Computed values

[PBE] tetragonal Zn3PbSn2P6 (#115), V_{P}⁰ (site 3 of 3), calculated in a cell of 24 atoms: mean outward relaxation of the nearest neighbours around the defect = 0.047 Å, maximum displacement of a host atom from its unrelaxed position = 0.423 Å
[PBEsol] tetragonal Si3CGe2 (#119), C_{Si}⁰ (next to 4 Ge), calculated in a cell of 30 atoms: mean outward relaxation of the nearest neighbours around the defect = -0.285 Å, maximum displacement of a host atom from its unrelaxed position = 0.285 Å